Simulation summary

OH-terminated α-cristobalite SiO2(101) with 4.9 OH nm⁻² as single silanols, reaction O-H* + Si2H6 → O-SiH2(SiH3)* + H2 (first ligand exchange), calculated in a cell of 1.63 square nanometers / rev-vdW-DF2//r²SCAN+rVV10 (remark: r2SCAN+rVV10 missed its lab check on barriers) / energy barrier relative to the adsorbed reactants: 1.62 eV / ΔE‡ relative to separated reactants: 1.29 eV / reverse barrier from the adsorbed products: 2.25 eV / overall energy barrier including desorption (largest rise from any state to a subsequent one): 1.62 eV
clean Si(001)-2×1, reaction Si3H8(g) → Si3H7* + H* (dissociative adsorption) at neighbouring atoms of two dimers in one row (bare Si and bare Si), 2.36 nm² cell / r²SCAN+rVV10 (remark: this method missed its lab check on barriers) / activation barrier relative to the adsorbed state: 0.28 eV / apparent activation energy (TS relative to the separated reactants): -0.49 eV / effective energy barrier (largest climb from any state to any later state on the path): 0.28 eV
H-covered Si(001)-2×1, reaction SnCl2(g) + H* → SnHCl2* (insertion in a surface bond) at a surface Ge atom next to Si, 2.36 nm² cell / HSE06-D3(BJ)//r²SCAN+rVV10 with a CCSD(T) cluster correction (remark: not checked against measurements) / energy barrier relative to the adsorbed reactants: 1.55 eV / ΔE‡ relative to separated reactants: 0.85 eV / activation barrier for the reverse reaction: 1.60 eV / overall Ea (max. rise from any state to a later state): 1.55 eV
amorphous Si3N4 surface with 4.3 NH2 nm⁻² and 4.3 NH nm⁻², reaction Ru(tmm)(CO)3 → Ru(tmm)(CO)2* + CO (Ru(tmm)(CO)3 = tricarbonyl(trimethylenemethane)ruthenium), cell footprint 1.16 nm² / ωB97M-V//r²SCAN+rVV10 (remark: r2SCAN+rVV10 missed its lab check on barriers; its edge-sharing tetrahedra may be unusually reactive; one patch of a glass that a learned potential made; the slab has a lower form) / activation energy from the adsorbed state: 1.57 eV / apparent barrier (transition state vs. separated reactants): 0.85 eV